Task: estimate the DFT-r2SCAN result for InGaTe2 (space group I4/mcm) (remark: doubtful: it includes the strain energy of another functional's geometry).
Answer: energy difference ΔE with respect to the I222 phase -57.24 meV atom⁻¹